Calculated properties

rev-vdW-DF2 predicts that the band of the umbrella of CH3 bonded to Si (2 modes per cell) at the reacting site after the step O-H* + SiMe3(NEt2) → O-SiMe2(NEt2)* + CH4 on α-cristobalite SiO2(101) with a single-silanol density of 4.9 nm⁻² (1.6 nm² cell) (remark: such values missed their lab check in r2SCAN+rVV10; the product may have lower forms) has an intensity-weighted band centre (harmonic) of 1246 1/cm.